First-principles data

PBEsol on r²SCAN geometries gives Cr impurity in NiAl (space group Pm-3m) (chemical potentials bounded by the elemental phases or spontaneous vacancy formation, competing compounds not considered) (remark: the same calculation in r2SCAN missed its lab check) an activation energy for Al-vacancy-mediated diffusion at equilibrium under Ni-rich conditions, referenced to the most stable site of 3.23 eV and an equilibrium Ea for Al-vacancy-assisted diffusion from the ground-state site, Al-rich of 5.26 eV.
optB86b-vdW on r²SCAN geometries gives Ru impurity in ScAl (space group Pm-3m) (chemical potentials bounded by the elemental phases or spontaneous vacancy formation, competing compounds not considered) (remark: the same calculation in r2SCAN missed its lab check; this route is in doubt) an activation energy for Al-vacancy-mediated diffusion at equilibrium under Sc-rich conditions, referenced to the most stable site of 2.99 eV and an equilibrium Ea for Al-vacancy-assisted diffusion from the ground-state site, Al-rich of 3.94 eV.